non-crystalline As2Se3, reaction As-As + H2O → As-OH + H-As of one molecule with one As-As bond, average of 3 typical bonds
functional: r2SCAN on r2SCAN+rVV10 geometries
remark: the same calculation in r2SCAN+rVV10 missed its lab check on reaction energies; a learned potential made the glass; many such bonds gave no path; at some sites the attacked bond doesn't fully break
reaction energy (from the free gas and the empty glass, negative if favourable): 1.11 eV

2H-WSe2 (P63/mmc), Nb on W's site, with the pure elements as reservoirs
functional: r2SCAN+rVV10 with HSE06 band edges
remark: not checked against measurements
formation energy with Fermi level in mid gap: -1.59 eV
most stable charge with Fermi level in mid gap: -1 e